{"formula": "MnP-type IrSi", "sg": "Pnma", "case": "r2SCAN structure, axes b < a < c", "xc": "PBEsol + Boltzmann transport with a constant relaxation time", "remark": "the same calculation in r2SCAN missed its lab check on Hall coefficients for a constant mean free path; the lattice has imaginary phonons at 295 K in one or more functionals; so anisotropic that a polycrystal's value can lie far from the mean", "weak-field ordinary Hall coefficient at 295 K with the magnetic field along the a axis [×10⁻¹⁰ m³/C]": 5.69, "ordinary Hall coefficient R_0 at 295 K in a weak field parallel to b (negative for electron-like carriers) [×10⁻¹⁰ m³/C]": 3.30, "initial slope dρ_H/dB of the ordinary Hall resistivity at 295 K for B ∥ c (negative if electron-like) [×10⁻¹⁰ m³/C]": 3.75, "directional mean of the ordinary Hall coefficient for ω_cτ ≪ 1 at 295 K (R_H < 0 for electrons) [×10⁻¹⁰ m³/C]": 4.25}
{"formula": "pair of neutral Sr and Mo atoms in vacuum", "case": "lowest electronic state found, spin-unrestricted", "xc": "scalar-relativistic r2SCAN", "remark": "spin-contaminated, so the true ground state's may differ", "number of excess majority-spin electrons at a distance of 0.3 Å": 0.00, "number of excess majority-spin electrons at a distance of 1.4 Å": 0.00, "number of excess majority-spin electrons at a distance of 1.5 Å": 0.00, "number of excess majority-spin electrons at a distance of 1.6 Å": 0.00, "number of excess majority-spin electrons at a distance of 1.8 Å": 0.00, "number of excess majority-spin electrons at a distance of 2.2 Å": 4}